Calculated properties

According to RPBE//rev-vdW-DF2, the reaction N2H4* → NH2NH* + H* on Ru(10-15) precovered with 8.9 NH per nm² (1.35 nm² cell) has an intrinsic activation energy of the surface step, from the adsorbed reactant of 1.06 eV, a reverse barrier height, Eb,rev, from products at infinite separation on the surface of 0.66 eV and a transition-state destabilisation relative to the clean surface, both energies referenced to the gas (positive = less stable) of 1.43 eV. According to optB88-vdW//rev-vdW-DF2, the reaction H2O2* → OOH* + H* on Rh(111) precovered with 1.9 acac per nm² (1.57 nm² cell, acac: acetylacetonate) (remark: the same calculation in rev-vdW-DF2 missed its lab check on clean surfaces' barriers; an adsorbed state may be short-lived; only an estimate, as no saddle converged; a reactant or product has no intact minimum; further bonds break past the saddle) has an intrinsic activation energy of the surface step, from the adsorbed reactant of 0.59 eV. At the optB88-vdW//rev-vdW-DF2 level, the reaction OCHCC(O)O* → CHCC(O)O* + O* on Ir(100) (remark: the same calculation in rev-vdW-DF2 missed its lab check; the barrier may be too low, as DFT didn't follow the whole path) shows an intrinsic activation energy of the surface step, from the adsorbed reactant of 1.05 eV. At the rev-vdW-DF2 level, the reaction HfH(NH)Cl* → HfHCl* + NH* on Hf/N-terminated HfN(100) (remark: this method missed its lab check) shows an intrinsic activation energy of the surface step, from the adsorbed reactant of 2.38 eV. According to RPBE//rev-vdW-DF2, the elementary step AlCl3* → AlCl2* + Cl* on the Al termination of Al3Ti(110) at 15.0 nm⁻² F precoverage (1.4 nm² cell) (remark: the surface itself rearranges; the layer rearranges into a lower form than its reference; an adsorbed state may be short-lived; the saddle has no imaginary mode on a rigid slab; counts from the reactant's rearranged layer; may include a further rebuilding of the surface) has an intrinsic activation energy of the surface step, from the adsorbed reactant of 0.52 eV. According to r²SCAN+rVV10//rev-vdW-DF2, the reaction HBr* → Br* + H* on Si-terminated tetragonal MoSi₂(112) precovered with 6.5 Br per nm² (1.24 nm² cell) (remark: the same calculation in rev-vdW-DF2 missed its lab check on clean surfaces' barriers; the surface itself rearranges; the layer has a lower arrangement that the search missed) has an intrinsic activation energy of the surface step, from the adsorbed reactant of 0.29 eV. According to rev-vdW-DF2, the surface reaction AlH(CH₃)Cl* → Al(CH₃)Cl* + H* over η2-CuAl(001) (Al/Cu termination, b < c < a setting) (remark: this method missed its lab check) has an intrinsic activation energy of the surface step, from the adsorbed reactant of 0.73 eV and an apparent activation barrier, referenced to the gas-phase reactant of -1.32 eV. At the r²SCAN+rVV10//rev-vdW-DF2 level, the elementary step Mo(N(CH₃)₂)4(ads) → Mo(N(CH₃)₂)3(ads) + N(CH₃)₂(ads) on an Mo(321) surface precovered by 5.4 Al per nm² (1.67 nm² cell) (remark: the same calculation in rev-vdW-DF2 missed its lab check on clean surfaces' barriers) shows an intrinsic activation energy of the surface step, from the adsorbed reactant of 0.16 eV and an apparent activation barrier, referenced to the gas-phase reactant of -2.87 eV. According to RPBE//rev-vdW-DF2, the reaction Ni(iPr-dad)2* → Ni(CH3CH(CH3)NCHCHNC(CH3)CH3)(iPr-dad)* + H* on Al/Ni-terminated NiAl(110) precovered with 21.9 Ni per nm² (1.64 nm² cell, iPr-dad: 1,4-diisopropyl-1,4-diazabutadiene) (remark: the reactant is unbound in this method, so this means little) has an intrinsic activation energy of the surface step, from the adsorbed reactant of 0.91 eV. At the RPBE//rev-vdW-DF2 level, the reaction Al(hfac)I* → Al(hfac)* + I* on Al/Cu-terminated θ-CuAl2(101) (hfac: hexafluoroacetylacetonate) shows an intrinsic activation energy of the surface step, from the adsorbed reactant of 0.28 eV. At the rev-vdW-DF2 level, the reaction Ru(EtCp)* → Ru* + (EtCp)* on Al/Ru-terminated RuAl(110) (remark: this method missed its lab check; DFT didn't follow the whole path) shows an intrinsic activation energy of the surface step, from the adsorbed reactant of 2.02 eV. At the rev-vdW-DF2 level, H loss from SiH₃N(C(CH₃)(NCH(CH₃)₂))(CH(CH₃)₂)* to give SiH₂N(C(CH₃)(NCH(CH₃)₂))(CH(CH₃)₂)* + H* on CoSi(100) (Co/Si-terminated) (remark: this method missed its lab check; a lower, chelated state may have been missed; it probably has a faster way to split) shows an intrinsic activation energy of the surface step, from the adsorbed reactant of 0.53 eV. According to RPBE//rev-vdW-DF2, the reaction Zr(cyclo[CCHCHCHCH])CpCl2* → ZrCpCl2* + cyclo[CCHCHCHCH]* on Al-terminated D023-ZrAl3(110) has an intrinsic activation energy of the surface step, from the adsorbed reactant of 0.28 eV. At the RPBE//rev-vdW-DF2 level, the reaction PtHF5* → PtF5* + H* on Pt(111) (remark: the path may rise further; only an estimate, as no saddle converged; further bonds break past the saddle) shows an intrinsic activation energy of the surface step, from the adsorbed reactant of 1.28 eV. According to rev-vdW-DF2, the transfer of one hydrogen atom from SiH₃N(CH₃)₂* to the surface, leaving SiH₂N(CH₃)₂*, on NiSi(111) (Ni/Si-terminated, 2.6 preadsorbed PF₃/nm²) (1.16 nm² cell) (remark: this method missed its lab check on clean surfaces' barriers; the layer rearranges into a higher form than its reference, and a lower one may exist; an adsorbed state may be short-lived; the saddle has no imaginary mode on a rigid slab) has an intrinsic activation energy of the surface step, from the adsorbed reactant of 0.44 eV. According to RPBE//rev-vdW-DF2, the reaction Rh(CO)* → Rh* + CO* on Si-terminated MnP-type RhSi(011) (axes b < a < c) precovered with 2.5 Cl per nm² (1.58 nm² cell) has an intrinsic activation energy of the surface step, from the adsorbed reactant of 1.31 eV, a reverse barrier height, Eb,rev, from products at infinite separation on the surface of 0.48 eV and a transition-state destabilisation relative to the clean surface, both energies referenced to the gas (positive = less stable) of 0.25 eV. At the r²SCAN+rVV10//rev-vdW-DF2 level, H atom transfer from adsorbed CHCHCHCHCH to the Si-terminated Mo₅Si₃(110) surface, leaving CHCHCHCHC* (remark: the same calculation in rev-vdW-DF2 missed its lab check) shows an intrinsic activation energy of the surface step, from the adsorbed reactant of 0.98 eV.